Simulation summary

Compound & Symmetry & Method & Remark & m$_{e}$* [m_0] \\
\hline
KN$_{3}$ & R$\bar{3}$m & MS-PBEl & - & 1.10 \\
BaSrI2Br2 & Pmn21 & rev-vdW-DF2 & - & 0.52 \\
K$_{4}$PdPtS$_{4}$ & Cm & r2SCAN+D3(BJ)-ATM+SOC & doubtful & 0.99 \\
HgMgZnS$_{3}$ & Cm & r2SCAN+D4 & - & 0.18 \\
InAlSe2 & P-1 & HSE & - & 0.36 \\
KrH$_{2}$ & P4$_{2}$/mnm & BEEF-vdW & - & 0.82 \\
GaSbSSe$_{3}$ & P1 & GGA-PBEsol & - & 0.52 \\
CaThI4Br2 & C2 & HSE06+D3(BJ) & - & 0.78 \\
YMg2SbO6 & R3 & r2SCAN+D3(BJ) & - & 0.46 \\
Sr2La2Ag2Se5S & C2/m & PBEsol+D3(BJ) & - & 0.41 \\
Bi$_{4}$S$_{4}$I$_{3}$Cl & Cm & PBEsol+D3(BJ) & - & 0.59 \\
SrCa$_{2}$O$_{3}$ & P$\bar{3}$m1 & AM05 & - & 0.55 \\
Ra$_{2}$SrCaBr$_{8}$ & C2/m & HSE & - & 0.31 \\
RbAg$_{3}$Te$_{2}$ & P$\bar{3}$m1 & rMS-RPBEl & - & 0.52 \\
Rb$_{2}$MgThSe$_{4}$ & P2/m & GGA-PBEsol & - & 0.70 \\
Ra2LaBiO6 & R-3 & GGA-PBEsol & - & 0.47 \\
ordered Sc$_{2}$Te$_{2.5}$Se$_{0.5}$ & C2 & OFR2 & doubtful & 0.77 \\
SrCaMgN6C6O6 & R3 & r²SCAN & doubtful & 2.01 \\
Ba$_{2}$YAsO$_{6}$ & Fm$\bar{3}$m & r²SCAN & - & 0.52 \\
HgZn$_{2}$Te$_{3}$ & P3m1 & GLLB-SC & - & 0.05 \\
Sr$_{2}$GaBiO$_{6}$ & C2/m & r²SCAN & - & 0.45 \\
AgGa$_{5}$S$_{4}$Se$_{4}$ & P$\bar{4}$2m & r²SCAN & - & 0.21 \\
Rb2SiP2 & Ibam & r2SCAN+D3(BJ) & - & 0.63 \\
Ag$_{3}$VTe$_{4}$ & P$\bar{4}$3m & AM05 & doubtful & 2.70 \\
Ba2Ag2SeTeBr2 & P4mm & SCAN & - & 0.34 \\
HgGa$_{4}$As$_{4}$Te & R3m & HISS & - & 0.05 \\
Na2SnGeI6 & R3 & r²SCAN & doubtful & 0.51 \\
In$_{2}$Al$_{4}$Se$_{3}$S$_{3}$ & Cm & LDA & - & 0.34 \\
PbYAgS$_{2}$Se & Cmcm & AM05 & - & 0.46 \\
CsPbBiI$_{6}$ & P312 & PBEsol+D3(BJ) & - & 0.59 \\
Ba2CoZnO2Se2 & P3m1 & r²SCAN & not the ground state & 2.30 \\
KLiCdO$_{2}$ & P3m1 & MVS & - & 0.38 \\